DFT results

KMn4As3 in P4/mmm | DFT (r2SCAN) | density 4.487 g/cm³ | mean distance to the nearest neighbour 2.687 Å | lattice constant a 4.250 Å | mean distance from the Mn site to its 4 nearest neighbours 2.591 Å
La2Co2O5 in Pbam | DFT (r2SCAN) | density 7.203 g/cm³ | mean distance to the nearest neighbour 2.051 Å | lattice constant a 5.494 Å | lattice constant b 10.70 Å | lattice constant c 3.730 Å | mean distance from the Co site to its 4 nearest neighbours 1.953 Å
NbHf2Te3SSe2 in Cm | r2SCAN+D3(BJ) | density 7.135 g/cm³ | mean distance to the nearest neighbour 2.662 Å | lattice constant a 14.39 Å | lattice constant b 3.734 Å | β of the conventional cell 110.1 ° | mean distance from the Hf site to its 6 nearest neighbours 2.767 Å
Ti2SnZrS8 in P3m1 | r2SCAN+rVV10 | density 3.680 g/cm³ | mean distance to the nearest neighbour 2.498 Å | lattice constant a 3.551 Å | lattice constant c 23.23 Å | mean distance from the Zr site to its 6 nearest neighbours 2.540 Å
BiAs7Te12 in Pm | r2SCAN+D3(BJ) | density 5.979 g/cm³ | mean distance to the nearest neighbour 2.731 Å | lattice constant a 10.84 Å | lattice constant b 4.024 Å | lattice constant c 14.42 Å | β of the conventional cell 90.21 °
Mn2Fe5Pd3 in P2/m | DFT (PBEsol) (remark: doubtful) | density 9.659 g/cm³ | mean distance to the nearest neighbour 2.505 Å | lattice constant a 4.485 Å | lattice constant b 2.585 Å | lattice constant c 10.61 Å | β of the conventional cell 98.25 °
Ag2ZnGeSSe3 in Cm | hybrid DFT (HSE06) | density 5.341 g/cm³ | mean distance to the nearest neighbour 2.387 Å | lattice constant a 7.831 Å | lattice constant b 7.952 Å | lattice constant c 7.336 Å | β of the conventional cell 122.0 °
MgHf5 in P-62m | DFT (r2SCAN) | density 11.54 g/cm³ | mean distance to the nearest neighbour 3.115 Å | lattice constant a 5.485 Å | lattice constant c 5.062 Å | mean distance from the Hf site to its 12 nearest neighbours 3.146 Å
Mg4SSe2Te in I-42m | DFT (r2SCAN) | density 3.203 g/cm³ | mean distance to the nearest neighbour 2.532 Å | lattice constant a 6.007 Å | lattice constant c 11.92 Å | mean distance from the Mg site to its 4 nearest neighbours 2.599 Å
Na2PdF3Cl in Amm2 | DFT (PBEsol) | density 3.739 g/cm³ | mean distance to the nearest neighbour 2.129 Å | lattice constant a 3.238 Å | lattice constant b 9.283 Å | lattice constant c 7.235 Å | mean distance from the Na site to its 6 nearest neighbours 2.496 Å
Y8Te3 in R-3m | DFT (r2SCAN) | density 5.089 g/cm³ | mean distance to the nearest neighbour 3.255 Å | lattice constant a 3.965 Å | lattice constant c 78.66 Å | mean distance from the Te site to its 6 nearest neighbours 3.061 Å
LaMnO3 in P4/mbm | DFT (r2SCAN) | density 6.732 g/cm³ | mean distance to the nearest neighbour 2.086 Å | lattice constant a 5.497 Å | lattice constant c 3.948 Å | mean distance from the Mn site to its 6 nearest neighbours 1.976 Å; vs experiment: LaMnO3 (phase not stated): density = 6600 kg/m³ (298 K, theoretical density from lattice constants)